DFT results

formula & case & functional & remark & result \\
\hline
HCOOH(ad) → CHOH(ad) + O(ad) on Cp/Ru(0001) (Cp precoverage 1.3 × 10¹⁴ cm⁻²) & 1.59 nm² cell & harmonic transition-state theory on optB88-vdW//rev-vdW-DF2 & the same calculation in rev-vdW-DF2 missed its lab check on clean surfaces' barriers & lg(k$_{fwd}$/s⁻¹) at 200 °C 3.7; lg(k$_{fwd}$/s⁻¹) at 300 °C 5.2; lg(k$_{fwd}$/s⁻¹) at 400 °C 6.3 \\
Al(CH$_{3}$)$_{3}$* dissociation into Al(CH$_{3}$)$_{2}$* and CH$_{3}$* on Mo(110) with 2.9 preadsorbed (CH$_{3}$)$_{3}$CN per nm² & 1.75 nm² cell & harmonic transition-state theory on optB88-vdW//rev-vdW-DF2 & the same calculation in rev-vdW-DF2 missed its lab check on clean surfaces' barriers; an adsorbed state may be short-lived; may be too fast, as any rise to the separated fragments isn't counted & lg(k$_{fwd}$/s⁻¹) at 200 °C 11.2; lg(k$_{fwd}$/s⁻¹) at 300 °C 11.4; lg(k$_{fwd}$/s⁻¹) at 400 °C 11.6 \\
elementary step SiH$_{2}$Cl$_{2}$* → SiH$_{2}$Cl* + Cl* on the Si termination of tetragonal WSi$_{2}$(112) at 18.5 nm⁻² W precoverage & 1.24 nm² cell & harmonic transition-state theory on RPBE//rev-vdW-DF2 & the surface itself rearranges; an adsorbed state may be short-lived; it may split as it lands; the layer is metastable; only an estimate, as no saddle converged; further bonds break past the saddle & lg(k$_{fwd}$/s⁻¹) at 200 °C 12.3; lg(k$_{fwd}$/s⁻¹) at 300 °C 12.4; lg(k$_{fwd}$/s⁻¹) at 400 °C 12.4 \\
reaction Ti(CH3)2Cp2* → Ti(CH3)2(Cp)* + (Cp)* on Si-terminated C54-TiSi2(111) precovered with 2.8 (Cp) per nm² & 1.82 nm² cell & harmonic transition-state theory on r²SCAN+rVV10//rev-vdW-DF2 & the same calculation in rev-vdW-DF2 missed its lab check on clean surfaces' barriers; may be too fast, as any rise to the separated fragments isn't counted & lg(k$_{fwd}$/s⁻¹) at 200 °C -11.0; lg(k$_{fwd}$/s⁻¹) at 300 °C -6.9; lg(k$_{fwd}$/s⁻¹) at 400 °C -4.0; log10 of the reactive sticking coefficient at 300 °C, neglecting site blocking by the layer -17.1 \\
cleavage of oxygen from surface-bound CO$_{2}$, with CO and O both staying adsorbed, on Ni$_{2}$Al$_{3}$(10$\bar{1}$1) terminated by aluminum & - & harmonic transition-state theory on r²SCAN+rVV10//rev-vdW-DF2 & the same calculation in rev-vdW-DF2 missed its lab check on barriers & lg(k$_{fwd}$/s⁻¹) at 200 °C 6.0; lg(k$_{fwd}$/s⁻¹) at 300 °C 7.2; lg(k$_{fwd}$/s⁻¹) at 400 °C 8.1; log10 of the reverse rate coefficient in s⁻¹ per surface site at 300 °C, for unit coverages of the reacting species -2.9; log10 γ at 300 °C, γ = reaction probability per gas-surface collision 0.0 \\
Mo(NH$_{2}$)(PF$_{3}$)$_{5}$_ads → Mo(PF$_{3}$)$_{5}$_ads + NH$_{2}$_ads on Mo$_{2}$N(001) (β phase, Mo/N surface termination) & - & harmonic transition-state theory on optB88-vdW//rev-vdW-DF2 & the same calculation in rev-vdW-DF2 missed its lab check on barriers; further bonds break past the saddle & lg(k$_{fwd}$/s⁻¹) at 200 °C 6.8; lg(k$_{fwd}$/s⁻¹) at 300 °C 7.8; lg(k$_{fwd}$/s⁻¹) at 400 °C 8.5; log10 of the reverse rate coefficient in s⁻¹ per surface site at 300 °C, for unit coverages of the reacting species -2.2 \\
reaction Ni(tmeda)Cl2* → Ni(CH3N(CH3)CH2CHN(CH3)CH3)Cl2* + H* on Al-terminated NiAl(100) & tmeda: tetramethylethylenediamine & harmonic transition-state theory on optB88-vdW//rev-vdW-DF2 & the same calculation in rev-vdW-DF2 missed its lab check on barriers; the barrier may be far too high, as the path may not begin at the reactant's lowest pose; it probably has a faster way to split & lg(k$_{fwd}$/s⁻¹) at 200 °C 0.9; lg(k$_{fwd}$/s⁻¹) at 300 °C 3.4; lg(k$_{fwd}$/s⁻¹) at 400 °C 5.1; log10 of the reverse rate coefficient in s⁻¹ per surface site at 300 °C, for unit coverages of the reacting species -1.3; log10 γ at 300 °C, γ = reaction probability per gas-surface collision 0.0 \\
the reaction Hf(N(CH3)2)4(NH2)* + H* → Hf(N(CH3)2)3(NH2)* + HN(CH3)2* on Hf/N-terminated HfN(100) & - & harmonic transition-state theory on RPBE//rev-vdW-DF2 & a much lower path may exist & log10 of the forward rate constant in site⁻¹ s⁻¹ at 200 °C and unit coverages -8.0; log10 of the forward rate constant in site⁻¹ s⁻¹ at 300 °C and unit coverages -4.3; log10 of the forward rate constant in site⁻¹ s⁻¹ at 400 °C and unit coverages -1.7; log10 of the reverse rate coefficient in s⁻¹ per surface site at 300 °C, for unit coverages of the reacting species -6.0 \\
N$_{2}$H$_{4}$* dissociation to NH$_{2}$NH* + H* on CH$_{2}$CHCH$_{2}$/Ir(111) with 2.9 CH$_{2}$CHCH$_{2}$ species/nm² & 1.03 nm² cell & harmonic transition-state theory on r²SCAN+rVV10//rev-vdW-DF2 & the same calculation in rev-vdW-DF2 missed its lab check on clean surfaces' barriers & lg(k$_{fwd}$/s⁻¹) at 200 °C 7.5; lg(k$_{fwd}$/s⁻¹) at 300 °C 8.3; lg(k$_{fwd}$/s⁻¹) at 400 °C 8.8 \\
reaction Ti(NH2)Cp2* → TiCp2(NH)* + H* on N/Ti-terminated TiN(100) & - & harmonic transition-state theory on optB88-vdW//rev-vdW-DF2 & the same calculation in rev-vdW-DF2 missed its lab check on barriers & lg(k$_{fwd}$/s⁻¹) at 200 °C 3.2; lg(k$_{fwd}$/s⁻¹) at 300 °C 4.9; lg(k$_{fwd}$/s⁻¹) at 400 °C 6.1; log10 of the reverse rate coefficient in s⁻¹ per surface site at 300 °C, for unit coverages of the reacting species 6.2 \\
SiH$_{4}$* → SiH$_{3}$* + H* on Si-terminated CoSi$_{2}$(111) with 3.4 EtCp nm⁻² preadsorbed & 1.49 nm² cell & harmonic transition-state theory on RPBE//rev-vdW-DF2 & the layer has a lower arrangement that the search missed; the barrier may be too high, as the path starts above the reactants' lowest state; DFT didn't follow the whole path; the reactant is unbound in this method, so this means little & lg(k$_{fwd}$/s⁻¹) at 200 °C 1.2; lg(k$_{fwd}$/s⁻¹) at 300 °C 2.9; lg(k$_{fwd}$/s⁻¹) at 400 °C 4.0 \\
reaction Rh(C2H4)2(Cp)* → Rh(C2H4)(Cp)* + C2H4* on Rh(111) precovered with 5.1 O per nm² & 1.57 nm² cell & harmonic transition-state theory on optB88-vdW//rev-vdW-DF2 & the same calculation in rev-vdW-DF2 missed its lab check on clean surfaces' barriers; only an estimate, as no saddle converged; may be too fast, as any rise to the separated fragments isn't counted & lg(k$_{fwd}$/s⁻¹) at 200 °C -0.4; lg(k$_{fwd}$/s⁻¹) at 300 °C 2.3; lg(k$_{fwd}$/s⁻¹) at 400 °C 4.1 \\